DFT results

| Compound | Symmetry | System | Functional | Result |
|---|---|---|---|---|
| Ba4Sr2AlGaO2 | I4/mmm | - | hybrid DFT (HSE06) | DOS within ~0.4 eV of E_F 0.505 states/eV per atom; G_VRH 22.33 GPa; VRH-averaged elastic modulus E 55.28 GPa; highest Γ-point phonon frequency of the simulation cell 357.0 cm⁻¹; ν_VRH 0.238; longitudinal wave velocity of the polycrystalline aggregate 3.761 km/s |
| orthorhombic Y3RhPd2InSn2 | Amm2 | (110) facet, 3.6 Å slab | hybrid DFT (HSE06) | electron work function 3.3 eV |